Calculated properties

Substitutional Mg on the Hf site (Mg_Hf) in monoclinic HfO₂ (net spin 0 μB at charge 0 and 1 μB at charge -1) was studied in DD-r2SCAN (remark: one charge is never the lowest (negative U); such values missed their lab check), where its ΔE_rel at q = -1, initial geometry q = 0 equals 4.43 eV. Within PBEsol on rescaled r2SCAN geometries, an isolated [110] wire in vacuum, 0.42 nm in diameter, of CoSi (cobalt silicide) (P2₁3, no. 198) (8 atoms per repeat, as Co4Si4) (remark: partly reconstructed from the ideal cut) is found to have a density of states at the Fermi level of 0.850 states/(eV atom). Within HSE06-D3(BJ)//r2SCAN+rVV10, bis(ethylcyclopentadienyl)ruthenium adsorbed on a full inhibitor layer of 1,3-diisopropylimidazol-2-ylidene (bound by IiPr + H* → C9H17N2*; 0.7 per nm²) on amorphous SiO₂ surface bearing 4.1 OH groups per nm² (1.45 nm² cell) (remark: not checked against measurements; one patch of a glass that a learned potential made; the slab has a lower form) is found to have an E_ads of the molecule (negative = bound) of -0.96 eV. The etch step (*Si)2(*SiH)SiH + HF(g) → (*Si)(*SiH)SiHF + *SiH (HF breaking the Si-Si back bond) on Si(100)(2×1)-H, one H atop each dimer atom (1.18 nm² cell) was studied in transition-state theory on rev-vdW-DF2//r2SCAN+rVV10 (remark: r2SCAN+rVV10 missed its lab check on barriers), where its log10(rate/s⁻¹) per free site, from the gas at 1 Torr and 25 °C equals -17.9, its log10(rate/s⁻¹) per free site, from the gas at 1 Torr and 250 °C equals -8.8, its log10(rate/s⁻¹) per free site, from the gas at 1 Torr and 600 °C equals -3.8, its log10 of the first-order rate constant in s⁻¹ for reaction of the adsorbed reactant at 25 °C equals -11.6 and its log10 of the first-order rate constant in s⁻¹ for reaction of the adsorbed reactant at 250 °C equals -1.4.